Calculated properties

## Sr3Ca3RhPd2 in P-6
r²SCAN results
density: 4.48 g/cm³
energy above competing phases: 38 meV/atom
cohesive energy: 3.21 eV/atom
states at Fermi level: 0.35 per eV per atom

## Ag2O in Fd-3m
r²SCAN results
density: 3.63 g/cm³
energy above competing phases: 229 meV/atom
cohesive energy: 2.78 eV/atom
experimental value: Ag2O (Pn-3m): density 7.14 g/cm³ (298 K), cohesive energy 849.32 kJ/mol (enthalpy of atomisation at 298.15 K)

## SnCu16Sr7O24 in Pmm2
r²SCANh results
density: 5.56 g/cm³
energy above competing phases: 74 meV/atom

## NbAlS2I5 in C2/m
rev-vdW-DF2 results
density: 4.48 g/cm³
energy above competing phases: 18 meV/atom

## YAgO2 in R-3m
r²SCAN results
density: 5.76 g/cm³
energy above competing phases: -6 meV/atom
cohesive energy: 5.65 eV/atom

## HfFeSb in F-43m
r²SCAN results
density: 10.30 g/cm³
energy above competing phases: 82 meV/atom
cohesive energy: 4.86 eV/atom
states at Fermi level: 0.39 per eV per atom

## LiCdBi in F-43m
r²SCAN+rVV10 results
density: 6.88 g/cm³
energy above competing phases: -38 meV/atom
cohesive energy: 2.15 eV/atom
states at Fermi level: 0.00 per eV per atom

## In2Ga4S9 in Cmc21
r²SCAN+rVV10 results
density: 4.10 g/cm³
energy above competing phases: 23 meV/atom
cohesive energy: 3.79 eV/atom

## Y4SrSi3O13 in P-6
r²SCAN results
density: 4.66 g/cm³
energy above competing phases: 8 meV/atom
cohesive energy: 6.86 eV/atom

## Zn11I2O18 in P-3
r²SCAN results
density: 5.94 g/cm³
energy above competing phases: 104 meV/atom
cohesive energy: 3.40 eV/atom

## ScLi2O2F in P-3m1
r²SCAN results
density: 3.16 g/cm³
energy above competing phases: 50 meV/atom
cohesive energy: 5.46 eV/atom

## MnKCsAs2O6 in P21
r²SCAN+U results
density: 3.66 g/cm³

## Hf4C3N in R-3m
r²SCAN results
density: 12.89 g/cm³
energy above competing phases: 8 meV/atom
cohesive energy: 7.98 eV/atom
states at Fermi level: 0.14 per eV per atom

## Au2Sn3 in P63/mmc
r²SCAN results
density: 10.22 g/cm³
energy above competing phases: 30 meV/atom
cohesive energy: 3.37 eV/atom
states at Fermi level: 0.40 per eV per atom

## SrNiSi2O6 in C2/c
r²SCAN+U results
density: 4.32 g/cm³
energy above competing phases: -2 meV/atom

## Hf2SiAs3 in P-4m2
r²SCAN+rVV10 results
density: 9.42 g/cm³
energy above competing phases: -2 meV/atom
cohesive energy: 5.39 eV/atom
states at Fermi level: 0.26 per eV per atom